Calculated properties

Within PBE, the (110) facet of Zn2SiO4 (space group No. 122) (5.0 Å thin film) (remark: doubtful: it includes the strain energy of another functional's geometry) is found to have a surface energy of 0.71 J/m². The (100) facet of Te5Se (space group No. 3) (5.8 Å thin film) was studied in rSCAN, where its ionization energy equals 5.59 eV. Within PBEsol, a neutral Nb-on-Ta antisite in TaNbN2 (space group Amm2) (under +3% of biaxial strain in the (11-20) plane, 32-atom cell, from the pure elements) (remark: doubtful: it includes the strain energy of another functional's geometry) is found to have a formation energy of -0.14 eV. A neutral Ge vacancy (site 3 of 4) in ordered Ge0.7Si0.3 (space group No. 8) (30-atom cell, Ge-rich growth conditions) was studied in PBEsol (remark: doubtful), where its formation energy equals 2.67 eV. Within r2SCAN, TlBi (space group F-43m) is found to have a volume of 41.1 Å³ per atom. Within PBE, SnTiSr2O6 (space group No. 225) is found to have a static dielectric constant of 55.9. The (110) facet of Al2CuRu (space group No. 67) (6.4 Å thin film) was studied in PBEsol, where its mean distance to the nearest neighbour equals 2.503 Å, its distance between the film's outermost nuclei equals 4.497 Å and its shortest distance between two atoms equals 2.478 Å. TcO2 (space group No. 14) was studied in revPBE, where its volume equals 10.9 Å³ per atom. Within PBEsol, a neutral O vacancy (site 1 of 6) in ordered Ta1.5Nb0.5O5 (space group No. 38) (vs. pure elements, 28 atoms/cell) (remark: doubtful: it includes the strain energy of another functional's geometry) is found to have a formation energy of 6.50 eV. Within PBE, the (010) facet of MnP-type PdGe (space group No. 62) (3.6 Å thin film) is found to have a surface energy of 0.88 J/m². Al3Ga2InSb6 (space group No. 5) was studied in r2SCAN (remark: doubtful), where its electron effective mass equals 0.13 electron masses. ordered InSb0.25P0.75 (space group No. 215) was studied in PBE0, where its theoretical widest gap near the Fermi level equals 1.289 eV and its theoretical gap between filled and empty levels equals 1.289 eV. The (10-10) surface of CoNi (space group R-3m) (5.6 Å film) was studied in PBEsol, where its magnetic moment equals 1.25 μB per atom. Within PBE, a neutral Sn vacancy (site 1 of 3) in ordered Sn1.5GeSi0.5N4 (space group No. 6) (simulation box of 28 atoms) is found to have a net spin moment of the cell of 4 μB and a largest spin moment on one atom of 0.616 μB. Within PBEsol, CdSn3SeTe3 (space group No. 47) is found to have a lattice constant a of 4.343 Å, a lattice constant b of 6.150 Å, a lattice constant c of 8.587 Å, a density of 6.736 g/cm³, a mean distance to the nearest neighbour of 3.011 Å and a mean distance from Sn to its 6 nearest neighbours of 3.077 Å. Ag at the Cu position in Sn4Cu3SrO12 (space group No. 204) (1-in-6 replacement) was studied in PBE+U, where its net spin moment of the cell equals 3.986 μB and its largest spin moment on one atom equals 0.675 μB. Ga at the Si position (6-fold site) in PtIrSi2 (space group No. 11) (dopant: Ga, 12.5%) was studied in PBE, where its lattice constant a equals 5.516 Å, its lattice constant b equals 3.526 Å, its lattice constant c equals 6.192 Å, its mean distance from the doped site to its 6 nearest neighbours equals 2.582 Å and its change in volume per atom equals 0.865 %. Within PBE, the (11-20) facet of hcp Cu (space group No. 194) (3.8 Å thin film) is found to have a density of states within about 0.2 eV of the Fermi level of 0.298 states/eV per atom. Within PET-OMat-S (machine-learned potential), a neutral Nb vacancy (next to 2 C and 4 N) in TiNb4CN4 (space group C2/m) (30-atom cell, from the pure elements) is found to have a formation energy of 1.31 eV. Within r2SCAN, MoTe2 (space group Pa-3) is found to have a density of states within about 0.4 eV of the Fermi level of 0.273 states/eV per atom, a spin polarisation near the Fermi level of -84.59 % and a largest spin moment on one atom of 1.915 μB. Within rVV10, a neutral Pb interstitial in Bi2Pb2Te5 (space group No. 164) (simulation box of 36 atoms) is found to have a theoretical gap between filled and empty levels of 0.000 eV. IrRhO4 (space group No. 65) was studied in PBE, where its density of states within about 0.2 eV of the Fermi level equals 0.548 states/eV per atom, its shear modulus (Hill average) equals 99.82 GPa and its Young's modulus (Hill average) equals 264.2 GPa. A sheet of 3R-NbS2 (space group R3m) (3 layers) was studied in PBE+D3(BJ), where its work function equals 6.10 eV. As substituting for P (site 6 of 8) in GaAl2BP4 (space group Pm) (1 in 16) was studied in PBE0@PBE, where its theoretical widest gap near the Fermi level equals 2.220 eV and its theoretical gap between filled and empty levels equals 2.220 eV.